compound  case  theory  remark  average length of the bonds undergoing the stretching vibration [angstrom]
amorphous SiO₂ with 4.1 OH/nm²  band of the antisymmetric Si-O stretch of O bonded to C and Si (mixed with the skeletal bend at Si bonded to C and three O; one mode per cell) at the reacting site after the step O-H* + SiPh(OMe)3 → O-SiPh(OMe)2* + MeOH, 1.5 nm² cell  GGA-PBEsol  one small patch, and a learned potential made the glass; the product may have lower forms  1.642
clean Si(111)-2×2 with adatoms  band of the antisymmetric C-H stretch of CH3 bonded to Si (2 modes per cell) at the reacting site after the step SiH3CH3(g) → SiH2CH3* + H* (at an adatom and the nearest rest atom (bare Si and bare Si)), 1.5 nm² cell  rev-vdW-DF2  the product may have lower forms  1.102